At the r2SCAN level, UCr2Si2 in I4/mmm, #139 shows a U 6d orbital occupancy per atom of 2.9, a U 6d-band center vs. EF (occupied states) of -2.87 eV, a U 5f orbital occupancy per atom of 2.9, a U 5f-band center vs. EF (occupied states) of -0.54 eV, a Cr 3d orbital occupancy per atom of 5.0 and a Cr 3d-band center vs. EF (occupied states) of -2.07 eV.

According to r2SCAN, Ra2Lu(BO3)2Cl in P21/m, #11 has a Lu 5d orbital occupancy per atom of 1.2, a centre of gravity of the occupied Lu 5d states with respect to the top of the valence band of -3.31 eV, a Lu 4f orbital occupancy per atom of 14, a centre of gravity of the occupied Lu 4f states with respect to the top of the valence band of -1.80 eV, a B 2p orbital occupancy per atom of 1.1 and a centre of gravity of the occupied B 2p states with respect to the top of the valence band of -4.08 eV.

According to r2SCAN+U, AgNiAuO4 in Imma has an O 2p orbital occupancy per atom of 5.0 and an O 2p-band center vs. EF (occupied states) of -4.10 eV.

At the r2SCAN+rVV10 level, C18H16ClN2OP in P-1, #2 shows a C 2p orbital occupancy per atom of 2.9, a centre of gravity of the occupied C 2p states with respect to the top of the valence band of -5.39 eV, a H 1s orbital occupancy per atom of 0.7, a centre of gravity of the occupied H 1s states with respect to the top of the valence band of -6.48 eV, a P 3p orbital occupancy per atom of 1.8 and a centre of gravity of the occupied P 3p states with respect to the top of the valence band of -6.01 eV.

At the r2SCAN+rVV10 level, La6Ge2Sb3Te in C2/m, #12 shows a La 5d orbital occupancy per atom of 2.0, a La 4f orbital occupancy per atom of 0.1, a La 4f-band center vs. EF (occupied states) of -1.00 eV, a Ge 4s orbital occupancy per atom of 1.5, a Ge 4s-band center vs. EF (occupied states) of -6.98 eV and a Ge 4p orbital occupancy per atom of 3.1.

At the r2SCAN level, Sr2InSn5 in Immm, #71 shows a Sn 5p orbital occupancy per atom of 2.8 and a Sn 5p-band center vs. EF (occupied states) of -2.60 eV.

At the r2SCAN level, Sr2Au6Sn3 in P-62m, #189 shows an Au 5d orbital occupancy per atom of 9.7, an Au 5d-band center vs. EF (occupied states) of -4.65 eV, a Sn 5s orbital occupancy per atom of 1.6, a Sn 5s-band center vs. EF (occupied states) of -7.78 eV, a Sn 5p orbital occupancy per atom of 3.3 and a Sn 5p-band center vs. EF (occupied states) of -3.18 eV.

According to r2SCAN, Ti6VMn2 in C2/m, #12 has a Ti 3d orbital occupancy per atom of 3.0, a Ti 3d-band center vs. EF (occupied states) of -1.43 eV, a V 3d orbital occupancy per atom of 4.0, a V 3d-band center vs. EF (occupied states) of -1.67 eV, a Mn 3d orbital occupancy per atom of 5.8 and a Mn 3d-band center vs. EF (occupied states) of -2.54 eV.